Calculated properties

formula; case; method; remark; result
amorphous SiO2 with 4.1×10¹⁴ OH/cm²; "reaction O-Si(SiCl3)Cl2* + H2O → O-Si(SiCl3)Cl(OH)* + HCl (co-reactant's ligand exchange; following O-H* + Si2Cl6 → O-Si(SiCl3)Cl2* + HCl; the grafted Si is bonded to one O of the surface; SiCl3 = trichlorosilyl), 1.45 nm² cell"; RPBE//r2SCAN+rVV10; "r2SCAN+rVV10 missed its lab check on barriers; a higher saddle may lie on the way; one patch of a glass that a learned potential made"; "Ea from the adsorbed state 0.67 eV; saddle-point energy relative to the separated reactants 0.47 eV; activation energy of the reverse reaction starting from the adsorbed products 0.71 eV"
monoclinic zirconium dioxide; Ge incorporated on the Zr sublattice, charge +1, spin 1/2, about C1 symmetry, nucleus: O with 1 Ge at 1.92 Å and 3 Zr at 2.26 to 2.79 Å, 2.47 Å from the atom with the most spin; HSE06; -; "oxygen-17 hyperfine interaction tensor eigenvalue closest to zero 0.40 MHz; principal component of A(¹⁷O) with the second-largest magnitude 0.67 MHz; ¹⁷O HFC principal value Aii (greatest in magnitude) -50.2 MHz; core spin-polarisation contribution to A_iso(¹⁷O) 14.4 MHz"
amorphous HfO2 sandwiched between two Pt(111) electrodes; "Hf atom (bonded to 6 O at 2.04 to 2.32 Å and 1 Pt at 3.44 Å; 3.3 Å into the amorphous HfO2 from the electrode's outer plane) in a stack"; r2SCAN ΔSCF; "atoms' shifts narrowly missed their lab check; one small model of the interface; the stack has a lower, rebuilt form; the shift's zero is unsure by a few tenths of an eV; the frozen core made Hf's shifts 21% too large in test molecules"; Hf 4f core-electron binding energy shift (ΔCEBE), zeroed at the mean for amorphous HfO2 lying 3 to 5.5 Å from the metal 0.07 eV
transformation of H2O plus GeH(OH)2(GeH3) into H2 plus Ge(OH)3(GeH3) under aqueous conditions; undissociated molecules at 1 mol/L in pure water, no explicit solvent; ωB97M-V/C-PCM//B3LYP-D4; checked against only a few measurements; ΔG of reaction (25 °C) -30.2 kJ mol⁻¹